DFT results

compound, symmetry, system, method, remark, formation energy [eV]
Na3InP2O8, "C2/m, #12", "neutral Na vacancy (6-fold site), vs. pure elements, 42 atoms/cell", SevenNet-0 (machine-learned potential), -, 4.0
Ta4VGe3, C2/c, "neutral Ge-on-Ta antisite, 32-atom cell, from the pure elements", r2SCAN+SOC, doubtful: it includes the strain energy of another functional's geometry, 2.1
Hf4InGeN2, P-6m2, "neutral N vacancy, 32-atom cell, from the pure elements", MACE-MPA-0 (machine-learned potential), -, 3.8
WGeAs, "C2/m, #12", "neutral N interstitial, vs. pure elements, 36 atoms/cell", BEEF-vdW, doubtful: it includes the strain energy of another functional's geometry, 1.9
InAl3P2As2, Amm2, "neutral As vacancy (next to 4 Al), 32-atom cell, from the pure elements", LDA, doubtful: it includes the strain energy of another functional's geometry, 4.4
PdCuSn2, "P-3m1, #164", "neutral Sn antisite on the Pd site, vs. pure elements, 36 atoms/cell", PBEsol, doubtful, 1.8
ordered Cd0.25Hg0.75Se0.25Te0.75, "Amm2, #38", "neutral Hg antisite on the Se site, vs. pure elements, 32 atoms/cell", r2SCAN+rVV10, -, 1.7
Sr5Ga2Al3Sn, "P-6m2, #187", "neutral Al vacancy, vs. pure elements, 33 atoms/cell", PET-MAD-S 1.6 (machine-learned potential), -, 1.7
Ti5Nb3C4, "Cm, #8", "neutral Ti vacancy (site 3 of 4), vs. pure elements, 24 atoms/cell", PBEsol, -, 4.5
Zr5Pb3Te, "P63/mcm, #193", "neutral Zr vacancy (8-fold site), vs. pure elements, 36 atoms/cell", HSE06, doubtful: it includes the strain energy of another functional's geometry, 2.7
MgScCuZn, "F-43m, #216", "neutral Mg antisite on the Cu site, vs. pure elements, 32 atoms/cell", r²SCAN, -, 0.6
ordered In0.625Ga0.25Al0.125N, "P3m1, #156", "neutral N vacancy (site 7 of 8), vs. pure elements, 48 atoms/cell", BEEF-vdW, doubtful: it includes the strain energy of another functional's geometry, 1.0
C3Se2Cl4, "P21/m, #11", "neutral C vacancy (next to 2 C), vs. pure elements, 36 atoms/cell", r2SCAN+D3(BJ), -, 2.2
Mg4IrPdGe2, "P-6m2, #187", "neutral Pd vacancy, vs. pure elements, 32 atoms/cell", vdW-DF3-opt2, doubtful: it includes the strain energy of another functional's geometry, 2.6
Ge3SiC4, Pm, "neutral C-on-Ge antisite (1-fold site), 32-atom cell, from the pure elements", PET-OMat-S (machine-learned potential), -, 0.7
RuFeTe4, P2/m, "neutral Te vacancy (4-fold site), 24-atom cell, from the pure elements", SevenNet-0 (machine-learned potential), -, 2.3
K2ZnTe2, C2/c, "neutral K vacancy, 30-atom cell, from the pure elements", BLYP, doubtful: it includes the strain energy of another functional's geometry, 2.5
Ti4SnBiN2, "P-6m2, #187", "neutral Bi vacancy, vs. pure elements, 32 atoms/cell", HSE06, doubtful: it includes the strain energy of another functional's geometry, 0.7
Ti4CO5, "P-1, #2", "neutral Ti vacancy (next to 2 C and 4 O), vs. pure elements, 30 atoms/cell", SOGGA11, doubtful: it includes the strain energy of another functional's geometry, 3.9
ordered Mg0.375Cd0.625Te, "Pm, #6", "neutral Mg vacancy (site 2 of 3), vs. pure elements, 32 atoms/cell", TM, doubtful: it includes the strain energy of another functional's geometry, 3.6
CaFe2Ni3, "P6/mmm, #191", "neutral Ca self-interstitial, vs. pure elements, 36 atoms/cell", PBEsol, -, 1.0
MgMn2SnO6, "R3, #146", "neutral Mn vacancy (site 1 of 2), vs. pure elements, 40 atoms/cell", HSE06, doubtful: it includes the strain energy of another functional's geometry, 5.3
Zr4CoNi, "I422, #97", "neutral Co antisite on the Ni site, vs. pure elements, 24 atoms/cell", PBEsol, -, 0.2
WMoSe3Te, Pmm2, "neutral Se interstitial, 24-atom cell, from the pure elements", MACE-MPA-0 (machine-learned potential), doubtful: it includes the strain energy of another functional's geometry, 2.6